In2Al2PSb3 [P4mm]; HSE06; mean density of states in a window of roughly ±0.2 eV centred on E$_{F}$: 0.350 states/eV per atom